r2SCAN predicts that tetragonal BaRu₂Ge₂ (I4/mmm) has a R(450 nm) of 40 %, a R(550 nm) of 41 %, a R(633 nm) of 38 % and a R(650 nm) of 38 %.

r2SCAN predicts that tetragonal La₂IrInC (P4/mmm) has a R(450 nm) of 45 %, a R(550 nm) of 54 %, a R(633 nm) of 61 % and a R(650 nm) of 61 %.